Calculated properties

[r2SCAN+rVV10 on r2SCAN geometries] Ge(100)-(2×1), with one Cl on each dimer atom, one impact of a neutral 25 eV Ar atom, incident along the normal, aimed at a point 0.1 Å from the highest Ge atom, on a line that passes 0.70 Å from Cl 2.0 Å above the top and 0.10 Å from Ge at the top, slab at 0 K, at the moment of the greatest force on the projectile (remark: not checked against measurements; one trajectory, not a mean): potential energy V (zero for the slab at rest with the projectile far away) = 11.50 eV
[rev-vdW-DF2] the reaction HCOOH* → CHOH* + O* on Mo(110) precovered with 1.7 C6H6 per nm², 1.75 nm² cell (remark: this method missed its lab check on clean surfaces' barriers; the barrier may be too high, as the path starts above the reactants' lowest state; any barrier to entering the layer is left out): apparent activation barrier, referenced to the gas-phase reactant = -1.23 eV
[r2SCAN with HSE06 band edges] YAG (YAG) [No. 230], Bi_Y, dopant-favourable growth limit, (Δμ_Bi, Δμ_Y) = (0, -6.69) eV with respect to the elements (remark: not checked against measurements): ΔEf(q = +2) with the Fermi energy at the VBM = -2.29 eV, ΔEf(q = +1) with the Fermi energy at the VBM = -1.14 eV, ΔEf(q = 0) with the Fermi energy at the VBM = 0.46 eV, midgap formation energy = 0.46 eV
[G0W0@ωB97X-D3(BJ)//ωB97X-D3(BJ)] gaseous GaBr3(thf), name: tribromo(tetrahydrofuran)gallium: binding energy of occupied level 1, counted from the highest, with levels of like energy grouped = 10.1 eV
[r2SCAN-D4//ωB97X-D3(BJ)] gas-phase Mo(CH2CHCH2)4···AlCl3 adduct formed prior to ligand exchange to Mo(CH2CHCH2)3Cl and Al(CH2CHCH2)Cl2, S = 0 (remark: not checked against measurements): enthalpy at 298 K with respect to the infinitely separated reactants = -77.4 kJ/mol
[HISS] a Si dangling bond (backed by three N) with added H near the interface of Si3N4 on the polar faces of GaN, 1.0 Å into the amorphous Si3N4 from interface 2, the N face, (000-1), of GaN against Si3N4 (remark: one site in one model; shallow levels aren't counted; a lower structure may be missing; a form with H as a separate proton is probably lower): charge state stable throughout the band gap of GaN = 0.00 e
[HSE06] wurtzite gallium nitride [No. 186], Vac_Ga-S_N associate, net magnetization 2 μB (q = 0), 1 μB (q = -1) (remark: such values missed their lab check): emission FWHM at 0 K for electron capture in charge state 0 = 0.41 eV, emission bandwidth at 0 K for hole capture by a center of charge -1 = 0.37 eV
[PBE0-D3(BJ)//ωB97X-D3(BJ)] gas-phase dissociative electron attachment e⁻ + CrO2(OH)(OtBu) → CrO(OH)(OtBu) + O⁻ (remark: not checked against measurements; the double hybrid and the other functionals disagree): thermodynamic energy threshold E_thr at 0 K = 2.73 eV
[PBEsol ΔSCF on r2SCAN+rVV10 geometries] HfO2(-111) (monoclinic, hydroxylated, 2.3 terminal OH nm⁻² + 2.3 bridging OH nm⁻²), Cl atom (bonded to Sn, and to Hf of the surface; Cl-Sn 2.37 Å, Cl-surface Hf 2.92 Å) of intact adsorbed SnCl4, 0.76 nm⁻² coverage (remark: its lab check passed, but had no case like this; a bond of the surface opens): EB(Cl 2p3/2) (adsorbate-free surface E_vac = 0, calibrated to one experimental line) = 204.62 eV
[HSE06] zinc-blende gallium phosphide, Vac_Ga-N_P associate, charge -1, spin 1, about C3v symmetry, nucleus: Ga with 4 P at 2.36 to 2.37 Å, 4.64 Å from the atom with the most spin, mean of 3 alike (remark: the isotropic part lacks core polarization): ⁶⁹Ga principal hyperfine coupling constant (smallest in magnitude) = -4.60 MHz, gallium-69 hyperfine parameter along the principal axis of second-strongest coupling = -4.77 MHz, ⁶⁹Ga principal hyperfine coupling constant (largest in magnitude) = -5.07 MHz
[r2SCAN+rVV10//rev-vdW-DF2] surface reaction Al(CH3)ClI* → AlClI* + CH3* on η2 CuAl(001) (Al/Cu termination, b < c < a setting) (remark: the same calculation in rev-vdW-DF2 missed its lab check; no saddle was found on the path): ΔE_max of the proposed path vs. adsorbed reactant = 0.63 eV, highest energy on the proposed pathway, relative to the vapour-phase reactant = -1.67 eV
[RPBE on rescaled rev-vdW-DF2 geometries] nitrogen interstitial in the subsurface region of Ru(10-10), weakest-bound N at 10.1 atoms/nm² (7/cell), most stable site at 2.15–4.3 Å depth, others still adsorbed (remark: the same calculation in rev-vdW-DF2 missed its lab check on pure metals; reference state: metastable, as a structure with two adatoms bonded lies lower): energy referenced to nitrogen adsorbed on the surface = 1.60 eV
[PBEsol] interfacial diffusion of C at the Mo(110)/TaN(0001) coincidence interface with Ta-terminated WC-type TaN, 15:14 supercell match, relative rotation 0.4°, with the strain (1.4% and -0.7%) applied to TaN (remark: the same calculation in r2SCAN missed its lab check; an idealized interface): interstitial C migration energy along [-111] = 2.93 eV, interstitial C migration energy along [1-12] = 2.93 eV
[rev-vdW-DF2 on r2SCAN+rVV10 geometries] single Hf atom adsorbed on a free-standing 1H-MoS2 monolayer containing one substitutional Re at one Mo site (remark: the same calculation in r2SCAN+rVV10 missed its lab check): transition-state energy for penetration relative to the free atom = -2.05 eV, ΔETS for passing through the sheet (ref. adatom on pristine sheet) = 0.57 eV
[transition-state theory on ωB97M-V//r2SCAN+rVV10] clean AlAs(110), reaction Ga(C2H5)3(g) → Ga(C2H5)2* + C2H5* (dissociative adsorption; Ga(C2H5)2 goes to the As atom and C2H5 to the Al atom) at two bonded surface atoms (bare Al and bare As), 1.36 nm² cell (remark: r2SCAN+rVV10 missed its lab check on barriers; a lower path may exist): log10 of the rate constant in s⁻¹ from the adsorbed state at 400 °C = 10.8, log10 of the rate constant in s⁻¹ from the adsorbed state at 550 °C = 11.1, log10 of the rate constant in s⁻¹ from the adsorbed state at 700 °C = 11.4
[r2SCAN] non-crystalline In–Ga–Zn oxide with [In]:[Ga]:[Zn] = 2:3:1, O atom (bonded to 2 Ga; to 3 Ga without the defect; 1.53 Å from the defect) at interstitial H (charge +1; as a hydroxyl; nearest metals Ga at 2.3 Å, Ga at 2.5 Å, Ga at 2.5 Å, Ga at 2.9 Å and Zn at 3.0 Å) (remark: such values missed their lab check; a learned potential made the glass; includes a lasting rearrangement of the glass): ¹⁷O C_Q = -4.46 MHz, asymmetry parameter η of the electric field gradient tensor = 0.86
[r2SCAN on HSE06 geometries] alpha-aluminum oxide, N_O-Mg_Al associate, charge +3, spin 1/2, about C1 symmetry, nucleus: O with 1 N at 1.34 Å and 2 Al at 1.90 to 2.10 Å, 1.34 Å from the atom with the most spin (remark: in a test radical the isotropic part was over 25% off the all-electron value): isotropic part of the ¹⁷O hyperfine tensor = -24.7 MHz, anisotropic ¹⁷O hyperfine coupling constant b (A∥ = a + 2b) = -29.8 MHz
[TASK] interstitial Ga near a-SiO2 on a-InGaZnO4, model 2, depth of 2.3 Å in amorphous SiO2 from interface 2, 4 O neighbor(s) in charge state +3, 1 O neighbor(s) in charge state +1 (remark: one site in one model; not converged with the cell's size; its depth differs with its charge; the same calculation in HSE06 missed its lab check): U_eff = E(q+1) + E(q−1) − 2E(q) at q = +2 = -0.49 eV
[LAK on r2SCAN geometries] InGaZnO4 (amorphous, low density, 5.24 g/cm³), O atom (bonded to 2 In and 1 Zn; to 3 In and 1 Zn without the defect; 3.25 Å from the defect) at interstitial H (charge +1; as a hydroxyl; nearest metals Zn at 2.5 Å, In at 2.7 Å, Zn at 3.0 Å, Zn at 3.1 Å and Ga at 3.4 Å) (remark: such values missed their lab check; a learned potential made the glass; includes a lasting rearrangement of the glass): ¹⁷O C_Q = 3.92 MHz
[r2SCAN on HSE06 geometries] m-zirconium dioxide, vanadium substitutional on Zr, charge -2, spin 3/2, about C1 symmetry, nucleus: Zr with 7 O at 2.03 to 2.28 Å, 3.14 Å from the atom with the most spin (remark: hardly checked against measurements for such a metal; the isotropic part lacks core polarization; in a test radical the isotropic part was over 25% off the all-electron value): anisotropic component (A∥ − A_iso)/2 of the ⁹¹Zr hyperfine tensor = -0.17 MHz
[DD-PBE0 on HSE06 geometries] cubic diamond (carbon), Li_C, charge +1, spin 1, about C3v symmetry, nucleus: C with 4 C at 1.54 to 1.55 Å, 2.36 Å from the atom with the most spin, mean of 3 alike (remark: may be spin-contaminated): isotropic ¹³C hyperfine coupling constant = 13.4 MHz, dipolar ¹³C hyperfine coupling constant T (A∥ = a_iso + 2T) = 2.83 MHz, local spin population from Voronoi analysis = 0.040 electrons
[HSE06 on r2SCAN geometries] amorphous Ga-Zn-O with Ga:Zn = 1:2, Ga atom (bonded to 5 O; 2.47 Å from the defect) at interstitial H (charge +1; as a hydroxyl; nearest metals Ga at 2.5 Å, Zn at 2.6 Å, Zn at 2.7 Å, Ga at 2.8 Å and Zn at 3.0 Å) (remark: such values missed their lab check; a learned potential made the glass; includes a lasting rearrangement of the glass; the sign means little, as η is near 1): gallium-71 quadrupolar coupling C_Q = 10.9 MHz
[HSE06 on r2SCAN geometries] silicon [No. 227], W substituting for Si at the 30° Shockley partial, Burgers vector 1/6⟨112⟩, line along ⟨110⟩, glide plane (111), core structure: glide set, with its core atoms paired along the line, one defect per 15.4 Å of line (remark: the same calculation in r2SCAN missed its lab check): Eb to the dislocation (q = 0, Eb > 0 attractive) = 0.51 eV, Eb to the dislocation (q = -1, Eb > 0 attractive) = 0.78 eV
[r2SCAN+rVV10] bilayer of BiTeBr (Te-Bi-Br from the bottom) with its upper layer shifted 7/12 of the cell's long diagonal from AbC CbA stacking, sites lettered from the bottom, anions in capitals, AbC AcB is at 1/3 (remark: not checked against measurements): energy difference relative to the AbC AcB stacking configuration = 7.71 meV per unit cell, interlayer distance between facing atomic planes = 3.239 Å, electrostatic potential step Δφ across the slab (vacuum above minus below) = -1580.9 mV
[r2SCAN ΔSCF on r2SCAN+rVV10 geometries] dimerized (100) face of Si0.5Ge0.5, each dimer carrying OH on its silicon atom and H on its germanium atom, with the OH groups zigzagging from side to side along the row, Cl atom (bonded to B; one of 3 alike) of intact adsorbed BCl3, 0.82 nm⁻² coverage (remark: not checked against measurements; one random arrangement of the alloy): chemical shift ΔEb of the chlorine 2p3/2 binding energy relative to chlorine bonded to boron in BCl3 vapour = -3.06 eV, initial-state contribution to the chlorine 2p3/2 chemical shift from chlorine bonded to boron in BCl3 vapour = -1.23 eV, electronic relaxation part of the chlorine 2p3/2 XPS shift, referenced to Cl attached to B in BCl3 vapour = -1.83 eV
[RPBE on r2SCAN geometries] Ni2Si [Pnma], Sb on Si's site (remark: not checked against measurements): Sb impurity formation energy, referenced to bulk Sb and bulk Si = 2.02 eV
[r2SCAN on r2SCAN+rVV10 geometries] bare Ta(110) slab, W atom (in Cl3W; bonded to 3 Cl, and to 4 Ta of the surface) of the adsorbed product of the step WCl4* → WCl3* + Cl* (earlier: WCl5 dissociates at its bond to Cl), 0.81 nm⁻² coverage (remark: the product may have lower forms): ground-state Bader charge of W = 0.04 e, Q_Bader of W (final state, incl. core-hole charge) = -0.26 e, Bader electrons gained by the adsorbate upon core-hole creation (overestimates the charge transfer) = 1.23
[r2SCAN+rVV10] otherwise pristine InAs(001)-(2×4)β2, reaction C2H5* → C2H5(g) (desorption of a radical) at a surface In atom at the trench's edge, an adjacent As free of adsorbates, cell area 2.96 nm² (remark: not checked against measurements): E_des = 1.09 eV
[r2SCAN on r2SCAN+rVV10 geometries] MgO(100) (clean surface), surface Mg atom (bonded to 5 O, and to O of the adsorbate; 0.1 Å above the adsorbate-free surface's top heavy atom; one of 4 alike) beside intact adsorbed Ti(OiPr)4, 0.57 nm⁻² coverage: ground-state Bader charge of Mg = 1.68 e, Q_Bader of Mg (final state, incl. core-hole charge) = 2.29 e, initial-state ΔBE(Mg 2p3/2) range across like atoms (max − min) = 0.08 eV
[ωB97M-V/SMD//B3LYP-D4] the aqueous cleavage of the Si-Si bond of SiF3-Si(GeH3)3 (a cluster model of SiGe) by water, 3 further explicit waters, in pure water, associative path (remark: this method missed its lab check): gas-phase electronic contribution to the activation free energy at 25 °C = 106.1 kJ/mol, continuum solvation component of the Gibbs free energy barrier at 25 °C = -81.0 kJ/mol, ΔZPVE term in ΔG‡ (25 °C) = 3.5 kJ/mol, thermal correction to ΔH‡ at 25 °C (ZPE not included) = -2.9 kJ/mol, entropic barrier −TΔS‡ at 25 °C = 52.2 kJ/mol
[r2SCAN on HSE06 geometries] wurtzite aluminum nitride, H_i-Mg_Al associate, charge -1, spin 1/2, about Cs symmetry, nucleus: N with 4 Al at 1.89 to 1.92 Å, 2.32 Å from the atom with the most spin (remark: this charge is never the stable one): CQ(¹⁴N) = 0.05 MHz, local spin population from Voronoi analysis = 0.054 electrons
[r2SCAN+rVV10] one gallium atom on an unsupported 1H-MoTe2 monolayer with a pair of tellurium vacancies stacked directly above one another in the two faces (remark: not checked against measurements; a trap on the path costs more to leave; leaving the opening costs more): energy barrier for passing through the monolayer from the landing site = 0.30 eV